DFT results

Formula, Space group, Method, Average distance d_avg from Sn to the 8 nearest atoms [angstrom], Average distance d_avg from Pb to the 8 nearest atoms [angstrom]
Mg4Pd6SnPb, C2/m, DFT (r2SCAN), 2.763, 2.844